1. TaMoCuPt [Pmmm]: hybrid DFT (HSE06) (remark: doubtful: it includes the strain energy of another functional's geometry) formation energy per atom -0.18 eV/atom
2. Al₂TeSe₄ [I4/m]: DFT-PBEsol formation energy per atom -0.60 eV/atom
3. Co₂C (dicobalt carbide) [Pnnm]: MACE-MPA-0 (machine-learned potential) formation energy per atom 0.11 eV/atom; vs expt.: formation enthalpy = 16.7 kJ/mol (298 K)
4. AgCuHgGeSe₄ [I4̄]: DFT (r2SCAN) formation energy per atom -0.27 eV/atom